r²SCAN gives the barium niobium oxide BaNb₄O₆ (No. 123) an rms Fermi velocity of 4.99 10⁵ m/s.